{"compound": "Ba₂OI₂", "space_group": "Ibam", "method": "LDA", "remark": "without LO-TO splitting", "highest-frequency Γ mode without LO–TO splitting [cm^-1]": 396}